Computed values

compound & symmetry & system & theory & remark & result & observed \\
\hline
Fm-3m Au(111) on I4/mmm Sm2O2Te(103) & - & - & r2SCAN+rVV10 with HSE06 band edges & this method failed a lab check: a barrier's change between two metals on one substrate; 4f levels left out & electron barrier 1.19 eV; hole barrier 0.831 eV & - \\
tetragonal BiOF(001)/cubic InP(100) junction & - & - & r2SCAN+rVV10 & - & work of separation 0.469 J/m²; shortest distance across 2.35 Å; interface dipole -0.746 eV & - \\
I4/mmm In(110) on P63/mmc CrSb(10-11), fit 4 & - & - & r2SCAN+rVV10 & - & work of separation 1.61 J/m²; shortest distance across 2.82 Å; contact potential 0.471 eV & - \\
Fe8Co2Ga & C2/m & (40-1) surface & r2SCAN & - & work function 3.98 eV & - \\
PtTeSe on MoSTe & - & - & r2SCAN+rVV10 with HSE06 band edges & unreliable, as it has next to no gap & electron barrier from the lower sheet into the upper -1.03 eV & - \\
In0.3125Ga0.6875As/In0.125Ga0.875As0.75Sb0.25 on GaAs(001) & - & - & HSE06 + SOC & - & electron barrier from the first layer into the second 0.216 eV; hole barrier from the first layer into the second -0.341 eV; calculated first layer's gap 0.878 eV; calculated second layer's gap 0.754 eV & - \\
VSi2 on InGaP2(110) & - & - & r2SCAN & - & interface energy 1.61 J/m² & - \\
α-Al(111)/rhombohedral MgTiO$_{3}$(01-12) junction, fit 3 & - & - & r2SCAN+rVV10 & - & shortest distance across 1.83 Å; interface dipole 0.830 eV & - \\
β-Al$_{0.25}$In$_{0.25}$Ga$_{1.5}$O$_{3}$/β-Al$_{1.25}$In$_{0.5}$Ga$_{0.25}$O$_{3}$ interface on β-Ga$_{2}$O$_{3}$(001) & - & - & a dielectric-dependent hybrid + SOC & - & electron barrier from the first layer into the second 0.441 eV; calculated first layer's gap 5.04 eV; calculated second layer's gap 5.60 eV & - \\
a-Al$_{0.8}$Zr$_{0.2}$O$_{1.37}$N$_{0.15}$/4H-SiC stack & - & - & r2SCAN with hybrid band edges & a learned potential made the glass; this method failed a lab check: barrier for electrons & electron barrier 0.956 eV & - \\
pyrite-type PdSb$_{2}$(110)/orthorhombic TiSi(001) junction & - & - & r2SCAN+rVV10 & - & work of separation 2.07 J/m²; shortest distance across 2.32 Å; contact potential 0.528 eV & - \\
face-centered cubic Au(111) on an orthorhombic YAlO$_{3}$(100) substrate & - & - & r2SCAN+rVV10 with HSE06 band edges & this method failed a lab check: a barrier's change between two metals on one substrate & electron barrier 3.73 eV; hole barrier 3.62 eV & - \\
Fd-3m YRh2(110) on Ama2 Sr2GeSe4(100) & - & - & r2SCAN+rVV10 with HSE06 band edges & this method failed a lab check: a barrier's change between two metals on one substrate & electron barrier 1.20 eV; hole barrier 1.43 eV & - \\
P21/c SrBiO3(10-1) on F-43m InAs(110) & - & - & r2SCAN+rVV10 with HSE06 band edges & - & valence offset (film less substrate) -0.524 eV; conduction offset (film less substrate) 0.276 eV & - \\
orthorhombic AlTaO$_{4}$(010)/β-TeO$_{3}$(10-11) heterointerface & - & - & r2SCAN+rVV10 with HSE06 band edges & - & valence offset (film less substrate) 0.391 eV; conduction offset (film less substrate) 2.23 eV & - \\
hexagonal WN(0001)/delafossite PtCoO$_{2}$(0001) junction & - & - & r2SCAN+rVV10 & - & work of separation 8.23 J/m²; shortest distance across 2.67 Å; contact potential 0.0806 eV & - \\
TaN(10-10) (P-6m2) on a cubic antiperovskite Ca$_{3}$PN(100) substrate & - & - & r2SCAN+rVV10 with HSE06 band edges & this method failed a lab check: a barrier's change between two metals on one substrate & electron barrier 0.558 eV; hole barrier 1.06 eV & - \\
Ru impurity in Cu & - & - & r2SCAN & - & slope of the stacking-fault energy 1.54 mJ/m² per at.%; stacking-fault energy of the pure metal 51.1 mJ/m²; volume added per dissolved atom 3.06 Å³ & - \\
TiSi$_{2}$(001) (Fddd)/cubic LaZn(111) junction & - & - & r2SCAN+rVV10 & - & work of separation 2.26 J/m²; shortest distance across 2.41 Å; contact potential 0.499 eV & - \\
hexagonal Co(10-10)/hexagonal CuI(10-10) junction & - & - & r2SCAN+rVV10 & - & shortest distance across 2.40 Å; interface dipole -0.185 eV & - \\
CuPd(110)/SrHfO$_{3}$(001) & - & - & r2SCAN+rVV10 & this method failed a lab check: a work of adhesion's change between two substrates & work of separation 1.36 J/m²; work of adhesion (at most twice the metal's surface energy) 1.36 J/m²; contact angle 108 degrees & - \\
trigonal HfS$_{2}$(0001)/SiO$_{2}$(101) (P4$_{1}$2$_{1}$2) heterointerface & - & - & r2SCAN+rVV10 with HSE06 band edges & - & valence offset (film less substrate) 2.82 eV; conduction offset (film less substrate) -2.89 eV & - \\
a-La$_{0.5}$Ti$_{0.5}$O$_{1.07}$N$_{0.46}$/4H-SiC stack & - & - & r2SCAN with hybrid band edges & a learned potential made the glass; this method failed a lab check: barrier for electrons & electron barrier -0.398 eV & - \\
Pbcn AlTaO4(010) on P63/mmc AgCoO2(0001) & - & - & r2SCAN+rVV10 & - & work of separation 0.997 J/m²; shortest distance across 2.09 Å; interface dipole -0.627 eV & - \\
post-perovskite CaPtO$_{3}$(110)/orthorhombic Y$_{3}$TaO$_{7}$(100) heterointerface, fit 2 & - & - & r2SCAN+rVV10 with HSE06 band edges & - & valence offset (film less substrate) 0.711 eV; conduction offset (film less substrate) -1.25 eV & - \\
AlGaAs (Al content 68.75%)/In$_{0.75}$Ga$_{0.25}$As$_{0.125}$P$_{0.875}$ interface on GaAs(001) & - & - & HSE06 + SOC & - & electron barrier from the first layer into the second -0.416 eV; hole barrier from the first layer into the second -0.0910 eV; calculated first layer's gap 1.95 eV; calculated second layer's gap 1.45 eV & - \\
rhombohedral MoS$_{2}$(0001)/hexagonal WSe$_{2}$(0001) heterointerface & - & - & r2SCAN+rVV10 with HSE06 band edges & - & valence offset (film less substrate) -0.532 eV; conduction offset (film less substrate) -0.537 eV & the interface of WSe2 with MoS2: valence band offset = 0.83 eV (WSe2's edge is the higher, monolayer heterobilayer with finite twist angle, at K, micro-XPS with STM/STS), conduction band offset = 0.76 eV (WSe2's edge is the higher, stacked monolayer heterobilayer) \\
cubic MgAl$_{2}$O$_{4}$(111)/rhombohedral CaPtF$_{6}$(01-12) junction & - & - & r2SCAN+rVV10 & - & work of separation 1.45 J/m²; shortest distance across 1.76 Å; interface dipole -2.29 eV & - \\
cuprite Cu₂O(110) with a rhombohedral RbLaS₂(101̄4) overlayer & - & - & r2SCAN+rVV10 & - & shortest distance across 2.09 Å; interface dipole -0.763 eV & - \\
monolayer WS2 on W(100) & - & - & r2SCAN+rVV10 with HSE06 band edges & this method failed a lab check: a barrier's change between two contacts, against spectra & electron barrier 0.759 eV; hole barrier 1.31 eV & - \\
Pm-3m PrCd(100) on Cc Ga2S3(010) & - & - & r2SCAN+rVV10 with HSE06 band edges & this method failed a lab check: a barrier's change between two metals on one substrate; 4f levels left out & electron barrier 0.957 eV; hole barrier 2.02 eV & - \\
scheelite-type SrZnF$_{4}$(001)/tetragonal Sr$_{2}$TiO$_{4}$(001) heterointerface & - & - & r2SCAN+rVV10 with HSE06 band edges & - & valence offset (film less substrate) -2.97 eV; conduction offset (film less substrate) 1.15 eV & - \\